4H-SiC, (F_C + V_C) complex, on the hexagonal site of C and the quasi-cubic site of C, net spin 1 μB at charge +2 and 0 μB at charge +1, in a metastable form at charge +2
functional: r2SCAN
remark: it has rearranged away from the named sites; such values missed their lab check
full width at half maximum of the emission band at 0 K for electron capture at charge +2: 0.35 eV

Si, (Bi_Si + Siᵢ) complex, net spin 0 μB at charge +1 and 1 μB at charge 0, in a metastable form at charge +1
functional: DD-r2SCAN
remark: it has rearranged away from the named sites; such values missed their lab check
full width at half maximum of the emission band at 0 K for electron capture at charge +1: 0.05 eV
luminescence band width at 0 K for capture of a hole by the defect with charge 0: 0.05 eV